Nb₂O₅ in the amorphous state, one Kr atom, guest in the most stable position of one cell, its centre 2.88 Å from the nearest atom of the empty glass, nearest guest–host pair Kr–O at 2.97 Å
functional: rev-vdW-DF2 on r²SCAN+rVV10 geometries
remark: not checked against measurements; a learned potential made the glass
insertion energy (from the gas phase, negative when bound): -0.02 eV

polar Pca2₁ Hf₀.₇₅Zr₀.₂₅O₂ containing Mg on 6.25% of cation sites together with compensating O-site vacancies on 3.12% of O sites, zero pressure, one Hf₂₃Zr₇Mg₂O₆₂ SQS
functional: PBEsol
orientationally averaged static dielectric constant, clamped cell: 22.8
static relative permittivity εr along the long axis a at constant strain: 20.0
static dielectric constant along b at fixed strain: 24.0
static k value along the polar c axis at fixed strain: 24.5

Si (space group Fd-3m), Fe on Si's site at the 90° Shockley partial, Burgers vector 1/6⟨112⟩, line along ⟨110⟩, glide plane (111), core structure: glide set, with the single-period reconstruction, one defect per 15.4 Å of line
functional: r²SCAN
remark: not checked against measurements
core-site defect level (0/-1) above bulk Ev: 0.47 eV
Fermi level above the bulk VBM at which the defect in the bulk changes between charge states +1 and 0: 0.07 eV
Fermi level above the bulk VBM at which the defect in the bulk changes between charge states 0 and -1: 0.34 eV

4H-SiC(112̄0) with 7.5 O per nm² adsorbed onto the initially bare surface, reaction H2O(g) → O(surface) + H2(g), in-plane supercell area: 1.07 nm2
functional: rev-vdW-DF2//r²SCAN+rVV10
remark: r2SCAN+rVV10 missed its lab check on metals; a rebuilt layer, which a real surface needn't reach
ΔEr averaged over coverage from 0 to this value: -1.86 eV

α-cristobalite SiO2(101) with 4.9 single silanols per nm², band of the torsion of OH bonded to Hf (one mode per cell) at the reacting site before the step Hf-O-H* + Zr(NMe2)4 → Hf-O-Zr(NMe2)3* + HNMe2 (earlier: HfCl4 binds at O-H and loses Cl as HCl, then H2O replaces the grafted group's Cl with OH, releasing HCl (three times)), 1.6 nm² cell
functional: PBEsol
remark: not checked against measurements; less sure, as it couples to atoms that were held
infrared intensity per cell for polarization perpendicular to the surface: 12 km/mol

hydroxylated wurtzite-phase ZnO(101̄0) carrying 3.0 terminal and 3.0 bridging OH with 3.0 co-adsorbed H₂O per nm², surface O atom (bonded to 3 Zn, and to Zr of the adsorbate; 1.4 Å below the adsorbate-free surface's top heavy atom) beside the adsorbed product of the step O-H* + ZrCl4 → O-ZrCl3* + HCl, θ = 0.75 nm⁻²
functional: PBEsol ΔSCF on r²SCAN+rVV10 geometries
remark: its lab check passed, but had no case like this; the product may have lower forms
binding energy Eb of the oxygen 1s level with respect to the vacuum level of the surface without adsorbates (calibrated to one measured line): 535.32 eV
O 1s relative binding energy (substrate line set to zero): 0.28 eV

In₂O₃ in the amorphous state, O atom (neighbours In at 2.11 Å (which has 6 O), In at 2.21 Å (5 O), In at 2.29 Å (5 O), In at 2.38 Å (4 O); 2.97 Å from the defect) at an O vacancy holding one H (charge -1; as H on metal; the missing O was bonded to 4 In; nearest metals In at 1.9 Å, In at 2.2 Å, In at 2.4 Å, In at 2.4 Å and In at 3.4 Å)
functional: LAK on r²SCAN geometries
remark: such values missed their lab check; a learned potential made the glass; it may ionize in a larger cell; metals trap two of the electrons, and in HSE06 such forms are almost never as stable as charge +1; includes a lasting rearrangement of the glass
¹⁷O NMR quadrupolar coupling parameter C_Q: 1.83 MHz
quadrupolar asymmetry: 0.49

diamond-cubic germanium (space group Fd3̄m, cubic), substitutional Co, at the measured lattice, charge 0, spin 1/2, about C3v symmetry, nucleus: Ge with 4 Ge at 2.44 to 2.45 Å, 6.17 Å from the atom with the most spin, mean of 3 alike
functional: r²SCAN on HSE06 geometries
remark: may be spin-contaminated; the isotropic part lacks core polarization
⁷³Ge Fermi contact hyperfine interaction: -11.9 MHz
⁷³Ge axial hyperfine parameter b (defined by A∥ = a + 2b): -0.56 MHz